{"compound": "NbFeCoSi", "space_group": "F-43m, cubic", "method": "HSE", "total magnetic moment per atom [μ_B/atom]": 0.5}
{"compound": "In4N3P", "space_group": "P3m1", "method": "AM05", "theoretical bandgap energy [eV]": 0.0}
{"compound": "MgZnIn4O8", "space_group": "F-43m, cubic", "method": "PET-OMAD-S (machine-learned potential)", "volume per atom [Å3/atom]": 13}
{"compound": "Sn2AsPS6", "space_group": "R3, rhombohedral", "method": "optB88-vdW", "electron effective mass [mₑ]": 0.43}
{"compound": "Na2BiIO6", "space_group": "Fm-3m, cubic", "method": "evGW0@r²SCAN", "theoretical bandgap energy [eV]": 3.0}
{"compound": "Mo3Rh", "space_group": "P63/mmc, hexagonal", "method": "r²SCAN", "volume per atom [Å3/atom]": 15}
{"compound": "Zr3WN4", "space_group": "Pmm2, orthorhombic", "method": "GGA-PBEsol", "remark": "without LO-TO splitting", "highest phonon wavenumber at q = 0 (without LO–TO splitting) [cm^-1]": 657}
{"compound": "TaGaSeCl4", "space_group": "C2, monoclinic", "system": "-1% [100] uniaxial strain", "method": "r²SCAN+rVV10", "longest Cl–X distance (X = first-shell neighbor) [angstrom]": 2.361, "mean strain normal to the load axis [%]": 0.330}
{"compound": "Ga2NAs", "space_group": "P3m1, trigonal", "system": "(0001) in-plane biaxial strain of +1%, no out-of-plane cell relaxation", "method": "GGA-PBEsol", "DOS near EF (about ±0.2 eV) [states/eV per atom]": 0.139, "direction-averaged Drude plasma frequency [eV]": 2.528, "Drude ħω_p (ab-plane component) [eV]": 2.801, "Drude plasma energy ħω_p along the c axis [eV]": 1.867, "orientationally averaged ρλ figure of merit [10⁻¹⁶ Ω m²]": 43.67, "ab-plane ρ × λ [10⁻¹⁶ Ω m²]": 35.28}
{"compound": "HfNi2B2", "space_group": "I4/mmm", "method": "HSE12+SOC", "theoretical bandgap energy [eV]": 0.0}
{"compound": "Mn3Co", "space_group": "Pm-3m, cubic", "method": "PET-OMAD-S (machine-learned potential)", "volume per atom [Å3/atom]": 10}
{"compound": "CuAs3O8", "space_group": "C2/m, monoclinic", "method": "r²SCAN", "formation energy per atom [eV/atom]": -1.1}
{"compound": "Mg2CdZnO4", "space_group": "R-3m, rhombohedral", "system": "P = 5 GPa", "method": "LDA", "theoretical bandgap energy [eV]": 2.1}
{"compound": "In2Al4N5As", "space_group": "Cm, monoclinic", "method": "GGA-PBEsol", "bulk modulus B [GPa]": 143}
{"compound": "Hg3Cd5S8", "space_group": "R3m, rhombohedral", "method": "r²SCAN", "volume per atom [Å3/atom]": 26}
{"compound": "MgMn2P2", "space_group": "P-3m1", "method": "HSEsol", "remark": "doubtful", "minimum optical phonon frequency ω_min at the Γ point (imaginary modes negative) [cm^-1]": 125.7}
{"compound": "BiTeF", "space_group": "P63mc", "system": "-1% biaxial strain in the (0001) plane", "method": "HSE", "volume per atom [Å3/atom]": 29}
{"compound": "TaMoRh6", "space_group": "P-6m2", "method": "HSE", "theoretical bandgap energy [eV]": 0.0}
{"compound": "Ti5Cu3", "space_group": "P4/mmm, tetragonal", "method": "GGA-PBEsol", "remark": "without LO-TO splitting", "highest phonon wavenumber at q = 0 (without LO–TO splitting) [cm^-1]": 297}
{"compound": "BaZnS2", "space_group": "R-3m, rhombohedral", "method": "GGA-PBEsol", "remark": "without LO-TO splitting", "highest phonon wavenumber at q = 0 (without LO–TO splitting) [cm^-1]": 474}
{"compound": "Al2BAs3", "space_group": "P3m1, trigonal", "system": "P = 4.5 GPa", "method": "MN12-SX", "theoretical bandgap energy [eV]": 1.4}
{"compound": "ScAlN2", "space_group": "P4/mmm", "system": "at 6 GPa", "method": "LDA", "volume per atom [Å3/atom]": 9}
{"compound": "YGa3Al2", "space_group": "P-3m1", "method": "GGA-PBEsol", "DOS near EF (about ±0.2 eV) [states/eV per atom]": 0.206, "direction-averaged Drude plasma frequency [eV]": 4.574, "Drude ħω_p (ab-plane component) [eV]": 5.011, "Drude plasma energy ħω_p along the c axis [eV]": 3.539, "orientationally averaged ρλ figure of merit [10⁻¹⁶ Ω m²]": 23.29, "ab-plane ρ × λ [10⁻¹⁶ Ω m²]": 20.52}
{"compound": "In5AlP6", "space_group": "P-4m2, tetragonal", "method": "PET-OMat-S (machine-learned potential)", "remark": "without LO-TO splitting", "highest phonon wavenumber at q = 0 (without LO–TO splitting) [cm^-1]": 400}
{"compound": "CsYHgF6", "space_group": "P312", "method": "HSE", "theoretical bandgap energy [eV]": 5.4}
{"compound": "Rb2CdF2I2", "space_group": "I4/mmm", "system": "-1.5% biaxial strain in the (001) plane, other dimensions held", "method": "SevenNet-0+D3(BJ) (machine-learned potential)", "strain energy Es [meV/atom]": 2.658, "average in-plane stress (tensile positive) [GPa]": -1.036}
{"compound": "Be2Zn3STe4", "space_group": "R3m", "method": "GGA-PBEsol", "remark": "without LO-TO splitting", "highest phonon wavenumber at q = 0 (without LO–TO splitting) [cm^-1]": 575}
{"compound": "LiIrO2", "space_group": "P-3m1", "method": "LDA", "remark": "doubtful", "directional harmonic mean hole mass ⟨1/mh*⟩⁻¹ [mₑ]": 1.730}
{"compound": "BaY2O4", "space_group": "Cmcm, orthorhombic", "method": "HSEsol", "theoretical Eg (direct) [eV]": 4.349}
{"compound": "FeSi-type CrSi", "method": "TPSS", "DOS near EF (about ±0.2 eV) [states/eV per atom]": 1.039}
{"compound": "Pb2HfTiO6", "space_group": "Imm2, orthorhombic", "system": "P = 12 GPa", "method": "HSE", "theoretical Eg (direct) [eV]": 3.021}
{"compound": "ZnSnO3", "space_group": "C2/m, monoclinic", "method": "PET-OMat-S (machine-learned potential)", "remark": "without LO-TO splitting", "highest phonon wavenumber at q = 0 (without LO–TO splitting) [cm^-1]": 647}